First-principles data

[PBE+D3(BJ)] TaW2MoS8 (P1): formation energy = -1.0 eV atom⁻¹
[r²SCAN] Sn3Si2CGe4 (Imm2) (remark: doubtful: it includes the strain energy of another functional's geometry): formation energy = 0.2 eV atom⁻¹
[PET-OMat-S (machine-learned potential)] PdGa2Al2Ge (R3m): formation energy = -0.2 eV atom⁻¹
[r²SCAN] Cs2PbCdBrCl5 (Pmmm): formation energy = -1.7 eV atom⁻¹
[PET-OMat-S (machine-learned potential)] WMoVS6 (Cm) (remark: doubtful: it includes the strain energy of another functional's geometry): formation energy = -0.9 eV atom⁻¹
[RPBE] AlInO3 (R3c) (remark: doubtful: it includes the strain energy of another functional's geometry): formation energy = -2.0 eV atom⁻¹
[revPBE] ZnPdMg2 (P4/mmm) (remark: doubtful: it includes the strain energy of another functional's geometry): formation energy = -0.4 eV atom⁻¹
[GGA-PBE] In2GaAlP4 (Amm2): formation energy = -0.4 eV atom⁻¹